chalcopyrite magnesium silicon nitride by CHGNet 0.3.0 (machine-learned potential) → total energy with respect to the Pna21 structure 22.71 meV atom⁻¹